{"compound": "N5 Ta4", "space_group": "I4/m", "system": "Mg solute, rich limits set by the pure elements or spontaneous vacancies, ignoring other compounds", "method": "PBEsol on r2SCAN geometries", "remark": "not checked against measurements; this route is in doubt", "equilibrium E_a for interstitial diffusion from the ground-state site, Ta-rich [eV]": 4.94, "equilibrium E_a for interstitial diffusion from the ground-state site, N-rich [eV]": 6.71}